{"formula": "monoclinic HfO2", "case": "Cu_i-Ca_Hf associate, charge +2, spin 1/2, about C1 symmetry, nucleus: Cu with 4 O at 1.80 to 1.83 Å, 1 Ca at 2.56 Å and 1 Hf at 2.60 Å, part of the defect, 3.86 Å from the atom with the most spin", "xc": "PBEsol on HSE06 geometries", "remark": "transition-metal guests' couplings missed their lab check", "isotropic ⁶³Cu hyperfine coupling a [MHz]": -3.39, "axial ⁶³Cu hyperfine coupling b (A∥ = a + 2b) [MHz]": -1.42}